| Compound | Space group | Case | Theory | Result |
|---|---|---|---|---|
| rhombohedral Ba6MoWO12 | R-3 | - | HSE06 | maximum zone-centre vibrational frequency of the computational cell 787.0 1/cm; ΔE_mix vs. R-3 Ba3MoO6 and R-3 Ba3WO6 1.129 meV/atom |
| orthorhombic Ba2Au3Ga | Pmm2 | - | PET-OMAD-S (machine-learned potential) | bulk modulus K 47 GPa |
| tetragonal Sc3MgIn2 | P4/mmm | - | HSE06 | calculated electronic band gap 0.0 eV |
| O3-LiMoO2 | - | under an applied pressure of 6 GPa | r2SCAN | lowest optical phonon frequency at Γ (imaginary shown as negative) 295.3 1/cm |
| triclinic Pb2GeO4 | P1 | lattice fixed to that of SnPb2O4 | HSE06 | calculated minimum vertical band gap 2.575 eV |
| rhombohedral ordered Sc0.5Al0.5N | R3m | -1% equibiaxial strain in (11-20) | r2SCAN | strain energy per atom 2.842 meV/atom; average in-plane stress (σxx + σyy)/2 (tensile > 0) -3.412 GPa |
| trigonal Ge3Ga3Sb3SeS2 | P31m | +2% uniaxial deformation along [11-20], cell otherwise fixed | rVV10 | calculated minimum vertical band gap 0.616 eV |
| tetragonal Ta4RhAu3 | I4/mmm | - | HSE06 | density of states within about 0.4 eV of the Fermi energy 0.448 states/eV per atom; Hill shear modulus 99.44 GPa; Young's modulus E in the Hill approximation 260.0 GPa; maximum zone-centre vibrational frequency of the computational cell 198.2 1/cm; ΔE_mix vs. P4/mmm TaRh and P4/mmm TaAu -1.626 meV/atom; Hill-averaged Poisson ratio 0.307 |